Computed values

C4H4TlI3N2 in P-1, at 4 GPa by N12 -> calculated bandgap energy 1.40 eV
Ba<sub>2</sub>CaMgCd<sub>2</sub>P<sub>2</sub>As<sub>2</sub> in Cm by MN12-SX -> calculated direct band gap 1.385 eV